At the DD-r2SCANH with spin-orbit coupling level, Cs₂Li₂HfTe₄ (space group C222) shows a calculated band gap of 3.2 eV.